First-principles data

| Compound | System | Functional | Remark | Core-level Al 2p3/2 binding energy (from the vacuum level of the adsorbate-free surface, calibrated to one measured line) [eV] |
|---|---|---|---|---|
| chlorinated α-Al2O3(0001), with 5.1 terminal Cl and 5.1 bridging OH per nm² | Al atom (in C4H10AlO; bonded to O and C, and to 3 O of the surface) of the adsorbed product of the step O-H* + AlMe2(OiPr) → O-AlMe(OiPr)* + CH4, coverage 0.73 per nm² | PBEsol ΔSCF on r²SCAN+rVV10 geometries | its lab check passed, but had no case like this; its calibration, in a metal, may not carry over; the product may have lower forms | 80.90 |